When the (11-20) surface of trigonal Al2AsBi [P3m1, trigonal] (t_film = 6.4 Å) is calculated with PBE, the ionization energy is 4.5 eV. When orthorhombic TiSi (titanium monosilicide) [Cmmm, orthorhombic] is calculated with PBEsol, the formation energy is -0.6 eV per atom. As measured, TiSi (Pnma) has a formation enthalpy of -164.6 kJ/mol (298 K). When the (11-20) surface of rhombohedral Al2CTe [R3m, rhombohedral] (t_film = 12.7 Å) is calculated with r²SCAN+SOC (remark: doubtful: it includes the strain energy of another functional's geometry), the surface energy is 0.3 J/m². We ran PBEsol on the neutral nitrogen vacancy (site 2 of 2) in orthorhombic Hf5CN4 [Immm, orthorhombic] (calculated in a cell of 30 atoms) and found that its density of states within about 0.4 eV of the Fermi level is 0.280 states/eV per atom. When a nickel atom occupying a cobalt lattice site in MnP-type cobalt monophosphide (1 out of 16) is calculated with PBEsol, the substitution energy is 0.6 eV. When a (110) film of Ta (about 14 Å thick, with Fe for the outermost Ta) is calculated with PBEsol, the mean distance to the nearest neighbour is 2.596 Å, the height between the outermost atoms is 10.70 Å and the distance from a replaced site to the nearest atom of the rest of the film is 2.481 Å. We ran PBE on Ru2Ir [C2/m] and found that its lattice constant a is 9.867 Å, its lattice constant b is 2.734 Å, its lattice constant c is 6.411 Å, its density is 15.59 g/cm³, its mean distance to the nearest neighbour is 2.650 Å and its β of the conventional cell is 103.7 °. When a nanosheet of rhombohedral GeTiO3 [R-3, rhombohedral] (2 monolayers) is calculated with PBEsol, the electron affinity is 4.0 eV.